Computed values

formula, space group, functional, bulk modulus [GPa]
Y2LuInO, "P4/mmm, #123", PBEsol, 90
Ti3S2Se4, "P-3m1, #164", HSE06+D3(BJ), 48
TiAuZn2, "P4/mmm, #123", PBEsol, 131
AuCoS2, P63/mmc, PET-MAD-S 1.6 (machine-learned potential), 109
Al2SnS, "I-42d, #122", PET-MAD-S 1.6 (machine-learned potential), 49
Ca3Cd2, "P-3m1, #164", PBEsol, 28
RhCuGa2, "I-4m2, #119", PBEsol, 167
MoTiSi3C5, P3m1, PET-OMat-S (machine-learned potential), 186
HfZrCS, "R3m, #160", SevenNet-0 (machine-learned potential), 162
CoAl3, "P6_3/mmc, #194", PET-OMat-S (machine-learned potential), 124
Ba3SiO, "Imma, #74", r²SCAN, 42
TaFe2Rh, I4/mmm, PBEsol, 208